First-principles data

Calculations on V2Se3(010) surface (No. 2) (13.2 Å thick film) with r²SCAN (remark: not the ground state) yield a conduction band minimum below the vacuum level of 5.09 eV.